DFT results

compound  space group  case  theory  remark  result  measured
Cd2MnZnO4  Cm, no. 8  -  GGA-PBE  -  D_calc 5.728 g/cm^3; mean nearest-neighbor separation 2.058 Å; a-axis lattice constant 11.65 Å; b 3.443 Å; c-axis length 5.998 Å; cell angle beta (conventional cell) 99.54 °  -
YNi2Ge2  I4/mmm, no. 139  -  GGA-PBE  -  volume per atom 16.3 A^3/atom  -
CaVF5  C2/c, no. 15  -  PBE+U  -  a-axis lattice constant 9.157 Å; b 6.574 Å; c-axis length 7.803 Å; cell angle beta (conventional cell) 115.3 °  -
HgGeSe2  -  freestanding sheet  HSE  doubtful: the step to a band edge, which was taken from another method's bands, may not hold here  electron affinity (EA) 5.37 eV  -
Heusler Ni2MnSn  Fm-3m  -  GGA-PBE  -  a-axis lattice constant 6.059 Å; D_calc 8.690 g/cm^3; mean nearest-neighbor separation 2.624 Å  a = 6.053 Å (L21, 298 K)
ZnTe  P6422, no. 181  -  GGA-PBE  -  theoretical minimum vertical band gap 0.523 eV  ZnTe (F-43m): band gap 2.3 eV (bulk)
HfWN2  P-6, no. 174  under biaxial strain of +0.75% in the (0001) plane  r²SCAN  -  volume per atom 11.6 A^3/atom  -
Li2CuTlAs2  R3m, no. 160  pressure: 10 GPa  GGA-PBEsol  -  a-axis lattice constant 4.079 Å; c-axis length 20.49 Å; D_calc 7.285 g/cm^3; mean nearest-neighbor separation 2.427 Å  -
RuMnGa2  P4/mmm  at 6 GPa  DFT-LDA  -  volume per atom 12.3 A^3/atom  -
TiWRh2  P4/mmm, no. 123  under biaxial strain of +0.8% in the (001) plane  CHGNet 0.3.0 (machine-learned potential)  -  volume per atom 15.1 A^3/atom  -
Cu2MgSnS4  I-4  +1% biaxial strain in the (001) plane  PET-MAD-S 1.6 (machine-learned potential)  -  elastic strain energy 0.783 meV atom⁻¹; average in-plane normal stress (+ tensile, − compressive) 0.606 GPa  -
Ni2TlS2  I4/mmm, no. 139  -  GGA-PBE  -  bulk resistivity × MFP, c direction 28.33 10⁻¹⁶ Ω m²  -
NaPd3  I4/mmm, no. 139  under biaxial strain of +3% in the (001) plane  GGA-PBEsol  -  a-axis lattice constant 4.059 Å; c-axis length 7.582 Å; D_calc 9.101 g/cm^3; mean nearest-neighbor separation 2.777 Å; minimum first-shell distance around Pd 2.777 Å; maximum distance from Pd to its first-shell neighbors 2.870 Å  -
ScSbSe3  -  freestanding sheet  HSE  doubtful  electron affinity (EA) 3.69 eV  -
NbVO5  Cm, no. 8  pressure: 16 GPa  r²SCAN  -  theoretical minimum vertical band gap 2.286 eV  -
In3Te4  Fd-3m, no. 227  -  MACE-MPA-0 (machine-learned potential)  without LO-TO splitting  highest Γ-point phonon frequency 141 cm⁻¹  -